Computed values

Cd2AsBr(11-20) slab [P3m1], 4.2 Å thin film; MACE-MPA-0 (machine-learned potential); surface energy 0.21 J/m²
SnPbS2 [P4/mmm], (110) surface, 14.6 Å film; DFT (PBEsol); surface energy 0.28 J/m²
Li<sub>2</sub>IrReO<sub>6</sub> [R-3], (11-20) surface, 10.3 Å thick film; DFT (PBE); surface energy 1.16 J/m²
SrCu<sub>2</sub>O<sub>3</sub> [Cmmm], (100) surface, 8.0 Å thick film; revPBE (remark: doubtful: it includes the strain energy of another functional's geometry); surface energy 0.53 J/m²
MgZnO<sub>2</sub> [P3m1], (11-20) surface, 6.6 Å thick film; rigid-ion Morse (force field); surface energy 1.27 J/m²
ramsdellite manganese(IV) oxide, (001) surface, 6.9 Å thick film; PET-OMat-S (machine-learned potential) (remark: not the ground state); surface energy 0.66 J/m²
Ta<sub>2</sub>WMo<sub>2</sub> [Cm], (010) surface, 6.8 Å thick film; PET-OMat-S (machine-learned potential); surface energy 2.76 J/m²
rock-salt indium(II) telluride, (110) surface, 13.1 Å thick film; MACE-MPA-0 (machine-learned potential); surface energy 0.19 J/m²
nickel, (111) surface, 6.1 Å thick film; LDA (VWN) (remark: doubtful: it includes the strain energy of another functional's geometry); surface energy 2.50 J/m² [observed: Ni (Fm-3m): mean surface energy 2.385 J/m² (high temperature, printed temperature unit doubtful)]
aluminium arsenide, (110) surface, 6.1 Å thick film; PBE+D3 (remark: doubtful: it includes the strain energy of another functional's geometry); surface energy 0.94 J/m²
L10 NiPt [P4/mmm], (110) surface, 7.6 Å thick film; WC (remark: doubtful: it includes the strain energy of another functional's geometry); surface energy 2.56 J/m²
PdNiSi<sub>2</sub> [P2<sub>1</sub>], (100) surface, 4.5 Å thick film; MACE-MPA-0 (machine-learned potential); surface energy 0.88 J/m²